First-principles data

## Sr2Cu2CoO2S2 (I4/mmm)
HSEsol results
enthalpy of formation: -1.65 eV/atom

## potassium manganese sulfide (K6MnS4) (P63mc)
DFT-HSE06 results
calculated lowest direct bandgap: 2.72 eV

## strontium iridium gallium silicide (SrIr2GaSi) (P4/nmm), (101) facet
DFT-r2SCAN results
surface energy per unit area: 1.38 J m-2

## Ra2Ag2O5 (Pna21)
r2SCAN+U+rVV10 results
ρ_calc: 7.37 g/cm^3
energy relative to competing phases: 50 meV atom⁻¹

## Heusler ScPd2Al (Fm-3m), no spin
DFT-r2SCAN results
enthalpy of formation: -0.96 eV/atom

## vanadium molybdenum oxide (V3MoO6) (R32)
DFT-r2SCAN results
bulk modulus B: 217 GPa

## ZrCd7 (Fm-3m)
DFT-r2SCAN results
enthalpy of formation: -0.04 eV/atom

## Ga2Si2O7 (P21/c)
r2SCANh results
calculated lowest direct bandgap: 5.68 eV
calculated band-gap energy (incl. SOC): 5.65 eV
ρ_calc: 4.272 g/cm^3
energy relative to competing phases: 31 meV atom⁻¹